Computed values

MoPt6Ni5 [Immm] by GGA-PBEsol → longitudinal sound velocity v_l (polycrystalline) 4.982 km s⁻¹, transverse wave speed c_T in a polycrystalline solid 2.591 km s⁻¹, Debye temperature from elastic constants 365.7 K
Al4P2BiAs [I-4] by GGA-PBEsol → longitudinal sound velocity v_l (polycrystalline) 5.454 km s⁻¹, transverse wave speed c_T in a polycrystalline solid 3.043 km s⁻¹, Debye temperature from elastic constants 352.4 K
InAlGaP2As [C2] by GFN1-xTB (tight binding) → longitudinal sound velocity v_l (polycrystalline) 5.082 km s⁻¹, transverse wave speed c_T in a polycrystalline solid 2.635 km s⁻¹, Debye temperature from elastic constants 307.4 K
Ta2RuCoNi4 [Cmmm] by GGA-PBEsol → longitudinal sound velocity v_l (polycrystalline) 5.777 km s⁻¹, transverse wave speed c_T in a polycrystalline solid 3.140 km s⁻¹, Debye temperature from elastic constants 452.5 K
ZrFeRhGa [F-43m] by MACE-MPA-0 (machine-learned potential) → longitudinal sound velocity v_l (polycrystalline) 5.307 km s⁻¹, transverse wave speed c_T in a polycrystalline solid 2.710 km s⁻¹, Debye temperature from elastic constants 366.0 K
La4Zn4SiGe3 [Imm2] by GGA-PBEsol → longitudinal sound velocity v_l (polycrystalline) 4.898 km s⁻¹, transverse wave speed c_T in a polycrystalline solid 2.974 km s⁻¹, Debye temperature from elastic constants 348.2 K
SrCaMg8Ge6 [I4/mmm] by GGA-PBEsol → longitudinal sound velocity v_l (polycrystalline) 5.230 km s⁻¹, transverse wave speed c_T in a polycrystalline solid 3.111 km s⁻¹, Debye temperature from elastic constants 365.6 K
BaSrSi [F-43m] by GGA-PBEsol → longitudinal sound velocity v_l (polycrystalline) 3.393 km s⁻¹, transverse wave speed c_T in a polycrystalline solid 1.841 km s⁻¹, Debye temperature from elastic constants 181.4 K
CrAsTe [P213] by PET-OMat-S (machine-learned potential) → longitudinal sound velocity v_l (polycrystalline) 4.436 km s⁻¹, transverse wave speed c_T in a polycrystalline solid 2.566 km s⁻¹, Debye temperature from elastic constants 303.5 K
Ca3Cu7MgZn [R3m] by GGA-PBEsol → longitudinal sound velocity v_l (polycrystalline) 4.465 km s⁻¹, transverse wave speed c_T in a polycrystalline solid 2.165 km s⁻¹, Debye temperature from elastic constants 284.7 K
ScZrRuIr [F-43m] by PET-OMAD-S (machine-learned potential) → longitudinal sound velocity v_l (polycrystalline) 5.107 km s⁻¹, transverse wave speed c_T in a polycrystalline solid 2.699 km s⁻¹, Debye temperature from elastic constants 352.4 K
Ni7PtSi4 [I-42m] by GGA-PBEsol → longitudinal sound velocity v_l (polycrystalline) 5.717 km s⁻¹, transverse wave speed c_T in a polycrystalline solid 2.537 km s⁻¹, Debye temperature from elastic constants 367.1 K